Simulation summary

Formula; Space group; Case; Method; Remark; Result
LaNi2Sn2; I4/mmm, tetragonal; r2SCAN-optimized geometry; r2SCAN meta-GGA; -; "ballistic conductance per unit area across the (001) plane 0.641 ×10¹⁵ S/m²; ballistic conductance per unit area across the (100) plane 0.560 ×10¹⁵ S/m²; ballistic conductance per unit area across the (110) plane 0.554 ×10¹⁵ S/m²; ballistic conductance per unit area across the (101) plane 0.604 ×10¹⁵ S/m²; ballistic conductance per unit area across the (111) plane 0.577 ×10¹⁵ S/m²"
AlN (aluminum nitride); P63mc, hexagonal; WZ, uniaxial strain ⊥ (0001), laterally clamped; r2SCAN meta-GGA; -; effective elastic modulus of the slowest sound wave at tensile strain ε = 15% 24.6 GPa
non-crystalline In–Ga–Zn oxide with [In]:[Ga]:[Zn] = 2:1:2; -; "O atom (bonded to 1 In and 2 Zn; 2.55 Å from the defect) at interstitial H (charge +1; as a hydroxyl; nearest metals Zn at 2.4 Å, Zn at 2.5 Å, In at 2.8 Å, Ga at 3.0 Å and In at 3.1 Å)"; r2SCAN meta-GGA; "not checked against measurements; a learned potential made the glass; without the cell's charged background, about 0.2 eV higher per unit of positive charge; with the core hole its sign may differ"; "initial-state oxygen 1s core-electron binding energy minus its mean value in the film without defects -0.47 eV; initial-state chemical shift of the O 1s XPS binding energy from the same atom's defect-free value 0.11 eV"
clean W(110); -; "reaction Mo(CO)6 → Mo(CO)5* + CO* at a full inhibitor layer of ethanol (bound by EtOH → C2H5O* + ½ H2; 6.7 per nm²), less one molecule per cell,, 1.48 nm² surface unit cell, gas-phase pressure of 10 Pa"; transition-state theory on rev-vdW-DF2//r2SCAN+rVV10; "not checked against measurements; from a constrained structure, not a true saddle; other bonds change too; the inhibitors move aside, over an unknown barrier; the reference layer relaxed to a lower form; the top may be a constrained point on the way into the layer; with estimated vibrations"; "log10 of the net turnover frequency in s⁻¹ at 150 °C, neglecting competing reactions -26.2; log10 of the net turnover frequency in s⁻¹ at 250 °C, neglecting competing reactions -21.6; log10 of the net turnover frequency in s⁻¹ at 350 °C, neglecting competing reactions -18.5"
helium–tantalum neutral-atom pair in isolation; -; lowest state identified, spin-unrestricted SCF; scalar-relativistic r2SCAN; -; "⟨S²⟩ at 0.35 Å 8.76; ⟨S²⟩ at 0.4 Å 8.75; ⟨S²⟩ at 0.45 Å 3.77; ⟨S²⟩ at 0.5 Å 3.77; ⟨S²⟩ at 0.6 Å 3.77; ⟨S²⟩ at 0.7 Å 3.77"
non-crystalline In–Ga–Zn oxide with [In]:[Ga]:[Zn] = 2:1:3; -; "Zn atom (bonded to 4 O; 3.46 Å from the defect) at an O vacancy holding one H (charge +1; as H on metal; the missing O was bonded to 1 In and 2 Zn; nearest metals Zn at 2.0 Å, Zn at 2.2 Å, In at 2.5 Å, Zn at 3.0 Å and In at 3.1 Å)"; r2SCAN meta-GGA; "not checked against measurements; a learned potential made the glass; without the cell's charged background, about 0.2 eV higher per unit of positive charge; with the core hole its sign may differ"; "initial-state zinc 1s core-electron binding energy minus its mean value in the film without defects 0.09 eV; initial-state chemical shift of the Zn 1s XPS binding energy from the same atom's defect-free value -0.20 eV"
amorphous ternary oxide containing indium and gallium in a mole ratio of 1 to 1; -; "O atom (bonded to 1 In and 2 Ga; 3.33 Å from the defect) at an O vacancy (charge 0; the missing O was bonded to 1 In and 2 Ga; nearest metals Ga at 1.7 Å, Ga at 1.7 Å, In at 2.5 Å, In at 2.9 Å and Ga at 3.2 Å)"; LAK on r2SCAN geometries; "such values missed their lab check; a learned potential made the glass"; ¹⁷O C_Q 3.52 MHz
polar orthorhombic ZrO2 whose cation sites are 3.12% La and 3.12% Y, with 1.56% of the O sites vacant to compensate; -; all stresses relaxed to zero, one SQS model Zr30LaYO63, homogeneous (not domain-wall) switching with polar and spacer layers swapped; r2SCAN meta-GGA; "the same calculation in r2SCAN+rVV10 missed its lab check; real films switch at far lower fields"; "ideal coercive field from the steepest point of the switching energy profile, forward 7.6 MV/cm; intrinsic coercive field from the maximum slope of the switching path, backward 6.8 MV/cm"
gaseous Ta(OMe); -; name: methoxotantalum; ωB97M-V//ωB97X-D3(BJ); -; ground-state spin multiplicity (2S + 1) 3
CsRh2As2; I4/mmm, tetragonal; r2SCAN-optimized geometry; LAK + Boltzmann transport with a constant mean free path; not checked against measurements; "orbital magnetoresistance with the field perpendicular to the current (three-axis average, field × mean free path = 100 T nm) 1.3 %; orbital magnetoresistance with the field perpendicular to the current (three-axis average, field × mean free path = 1000 T nm) 37 %; longitudinal orbital magnetoresistance Δρ/ρ at Bℓ = 100 T nm, averaged over three axes 0.24 %; longitudinal orbital magnetoresistance Δρ/ρ at Bℓ = 1000 T nm, averaged over three axes 11 %"
magnesium–argon neutral-atom pair in isolation; -; lowest state identified, spin-unrestricted SCF; scalar-relativistic CCSD(T); unlike r2SCAN's; "net number of unpaired spins at a separation of 0.4 Å 2; net number of unpaired spins at a separation of 0.6 Å 0.00"
non-crystalline In–Ga–Zn oxide with [In]:[Ga]:[Zn] = 2:1:1; -; "O atom (bonded to 2 In, 1 Ga and 1 Zn; 3.24 Å from the defect) at interstitial H (charge +1; as a hydroxyl; nearest metals Zn at 2.6 Å, In at 2.6 Å, In at 2.6 Å, Zn at 3.0 Å and Ga at 3.0 Å)"; HSE06 on r2SCAN geometries; "such values missed their lab check; a learned potential made the glass"; ¹⁷O C_Q -3.92 MHz